Calculated properties

Sc15RhC8 (space group P3m1) was studied in r2SCAN, where its average volume per atom equals 17.5 Å3/atom.
Within r²SCAN+rVV10, monoclinic La2SnTe (space group C2/c) is found to have an average volume per atom of 34.9 Å3/atom.